Formula  System  Method  Remark  Vertical level above valence band of 4H-SiC (charge +2 to +1) [eV]  Relaxation energy after the vertical transition (charge +2 to +1) [eV]  Mass-weighted displacement ΔQ between the charge states (+2/+1) [amu^½ Å]
O vacancy near the interface of SiO₂ on the polar faces of 4H-SiC  0.9 Å inside the amorphous SiO₂ layer from interface 1, which it forms with the Si face ((0001)) of 4H-SiC, at a site with 2 bonds to Si  HSE06  one site in one model; a metastable level; this method missed its lab check; includes rebonding  2.07  1.13  7.8